{"compound": "Mo₄Re", "space_group": "C2/m", "method": "LAK", "near-Fermi-level density of states (DOS, window half-width ≈ 0.2 eV) [states/eV per atom]": 0.710}
{"compound": "SnTe5", "system": "sheet", "method": "optB86b-vdW", "near-Fermi-level density of states (DOS, window half-width ≈ 0.2 eV) [states/eV per atom]": 0.416}
{"compound": "AlB2-type hafnium diboride", "method": "r2SCAN+rVV10", "near-Fermi-level density of states (DOS, window half-width ≈ 0.2 eV) [states/eV per atom]": 0.095, "G_VRH [GPa]": 258.7, "modulus of elasticity (Hill average) [GPa]": 585.1, "elastic stiffness coefficient c11 [GPa]": 633.8, "elastic stiffness coefficient c12 [GPa]": 63.26, "elastic stiffness coefficient c13 [GPa]": 129.7, "experiment": "shear modulus = 236 GPa (hexagonal, average shear modulus), Young's modulus = 480 GPa (hexagonal)"}
{"compound": "VWC", "space_group": "Pmn2₁", "system": "uniaxial strain ∥ [100]: +1.6%, transverse dimensions constant", "method": "RPBE", "near-Fermi-level density of states (DOS, window half-width ≈ 0.2 eV) [states/eV per atom]": 0.545}
{"compound": "WRuIrCo", "space_group": "Pmmm", "system": "-1.5% uniaxial strain along [100]", "method": "revPBE", "near-Fermi-level density of states (DOS, window half-width ≈ 0.2 eV) [states/eV per atom]": 0.513, "average vF [10⁵ m/s]": 4.735}
{"compound": "FeCoNi", "space_group": "P3m1", "method": "SCAN", "near-Fermi-level density of states (DOS, window half-width ≈ 0.2 eV) [states/eV per atom]": 0.998, "average vF [10⁵ m/s]": 3.006, "spin polarization ratio near the Fermi energy [%]": -72.72, "maximum local spin moment [Bohr magnetons]": 2.753}
{"compound": "NiMoP₂", "space_group": "P6₃/mmc", "system": "-1.2% axial strain in the [0001] direction", "method": "DFT-PBEsol", "near-Fermi-level density of states (DOS, window half-width ≈ 0.2 eV) [states/eV per atom]": 0.303, "strain energy Es [meV/atom]": 1.794, "longitudinal stress in uniaxial tension (+) or compression (−) [GPa]": -3.802}
{"compound": "IrMn", "space_group": "P4/mmm", "system": "+3% uniaxial strain along [110], other dimensions held", "method": "DFT-PBEsol", "near-Fermi-level density of states (DOS, window half-width ≈ 0.2 eV) [states/eV per atom]": 0.977, "average vF [10⁵ m/s]": 4.874, "spin polarization ratio near the Fermi energy [%]": 16.49}